DFT results

When (benzene)(1,3-cyclohexadiene)ruthenium adsorbed on bare Cu(111) (molecular adsorbate, areal density 1.14 nm⁻²) is calculated with r2SCAN+rVV10, the min. d(C–Cu), adsorbate C to surface Cu is 2.72 Å and the largest Δd(Ru-C) on adsorption is -0.016 Å.